Calculated properties

formula & space group & system & theory & theoretical band gap [eV] & expt. \\
\hline
Ga5N3Sb2 & R3m, no. 160 & - & HISS & 0.00 & - \\
Al2BP3 & I-4m2, no. 119 & +2.25% [110]/[001] shear strain & GLLB-SC & 1.66 & - \\
Cu2Sc2S3Te & C2, no. 5 & - & vdW-DF3-opt2 & 0.51 & - \\
PtLiAgSb & F-43m, no. 216 & - & HISS+SOC & 0.00 & - \\
infinite-layer SrCuO2 & P4/mmm & +1.2% uniaxial strain along [110] & LAK & 0.00 & unstrained SrCuO2 (phase not stated): optical gap = 1.8 eV \\
Zn3HgS2Se2 & R3m, no. 160 & - & MN15 & 3.10 & - \\
YCoAl2 & Cmcm, no. 63 & at the lattice parameters of YPdAl2 & LDA & 0.00 & - \\
MoGa2Al & I4/mmm, no. 139 & - & HSE06 & 0.00 & - \\
pyrochlore yttrium hafnate & - & - & HSE06 & 4.80 & - \\
CsAg2RhF6 & R-3, no. 148 & -0.8% [11-20] uniaxial strain & r2SCAN & 2.27 & - \\
ScZrMo4 & F-43m, no. 216 & - & r2SCAN & 0.00 & - \\
tantalum hemicarbide & R-3m, no. 166 & at the lattice parameters of Zr2C & r2SCAN & 0.00 & unstrained Ta2C (hexagonal L'3 type, P63/mmc): band gap = 0 eV (a metal, no gap) \\
K2NaLiSSe & Pmm2, no. 25 & under biaxial strain of +1% in the (100) plane & HSE06 & 3.45 & - \\
TeSe3O8 & Pm, no. 6 & - & HSE06+D3(BJ) & 4.85 & - \\
KAlTe2 & C2/c, no. 15 & - & HSE06 & 2.97 & - \\
MgV2Rh3 & P4/mmm, no. 123 & - & HSE06 & 0.00 & - \\